First-principles data

| compound | space group | case | expt. | functional | remark | directional harmonic mean hole mass ⟨1/mh*⟩⁻¹ [m_0] |
|---|---|---|---|---|---|---|
| BaSrZrTiO₆ | Pmm2 | - | - | DFT (PBE) | doubtful | 1.278 |
| Hf3Zr2S10 | - | sheet | - | RPBE | - | 0.263 |
| Ga2Se3 | P6122 | at 4.5 GPa | - | DFT (PBEsol) | - | 0.515 |
| TiO2 | Fd-3m | at 4.5 GPa | TiO2 (anatase, I41/amd) at ambient pressure: hole mass = 0.8 m_e (298 K) | MS2 | doubtful | 1.359 |